{"compound": "trigonal Pr₂O₃(0001) on a monoclinic LaNbO₄(110) substrate, coincidence cell 2", "method": "r2SCAN+rVV10 with HSE06 band edges", "remark": "4f levels left out", "VBO (Pr₂O₃ relative to LaNbO₄) [eV]": 0.216, "CBO (Pr₂O₃ relative to LaNbO₄) [eV]": 0.150}
{"compound": "tetragonal MgF₂(100) on a cubic LiBr(110) substrate, coincidence cell 2", "method": "r2SCAN+rVV10 with HSE06 band edges", "VBO (MgF₂ relative to LiBr) [eV]": -3.69, "CBO (MgF₂ relative to LiBr) [eV]": -0.188}
{"compound": "rhombohedral SrNiF₆(11-20) on a TiO₂(100) [P4₂/mnm] substrate", "method": "r2SCAN+rVV10 with HSE06 band edges", "VBO (SrNiF₆ relative to TiO₂) [eV]": -2.65, "CBO (SrNiF₆ relative to TiO₂) [eV]": -2.19}
{"compound": "rhombohedral ZrCl₂(0001) on a cubic InP(100) substrate, coincidence cell 2", "method": "r2SCAN+rVV10 with HSE06 band edges", "VBO (ZrCl₂ relative to InP) [eV]": 0.374, "CBO (ZrCl₂ relative to InP) [eV]": 0.361}